## orthorhombic AsMg2N3 (Cmc2_1)
PET-OMat-S (machine-learned potential) results
E_f: -0.53 eV per atom

## monoclinic Cu-Al compound CuAl3 (C2/c)
PET-OMAD-S (machine-learned potential) results
E_f: -0.04 eV per atom

## orthorhombic CN2OS2 (P2_12_12_1)
LAK results
remark: doubtful: it includes the strain energy of another functional's geometry
E_f: 0.09 eV per atom

## orthorhombic Ru-Ir compound Ru3Ir (Pmm2)
r2SCAN results
E_f: -0.05 eV per atom